DFT results

CuIrSnS4 (space group #74)
functional: PET-OMat-S (machine-learned potential)
volume: 19.3 Å³ per atom

Cu3O (space group #162)
functional: DFT (r2SCAN)
energy of formation: -0.27 eV per atom

C2H3CuClN (space group #11)
functional: r2SCAN+D3(BJ)
lowest optical phonon at the zone centre (negative if imaginary): 21.10 cm⁻¹

CoCuSn2 (space group #164)
functional: SOGGA
volume: 17.1 Å³ per atom

NaAg3ZrTe4 (space group P-43m)
functional: MACE-MPA-0+D3(BJ) (machine-learned potential)
volume: 31.3 Å³ per atom

NaLiMg2B2N4 (space group #21)
functional: BLYP
static permittivity: 5.7

Pd3AuZn4 (space group #123)
functional: MS-B86bl
remark: doubtful: it includes the strain energy of another functional's geometry
energy of formation: -0.49 eV per atom

Zn2CdTeO6 (space group #146)
functional: hybrid DFT (HSE06)
calculated smallest direct gap: 2.938 eV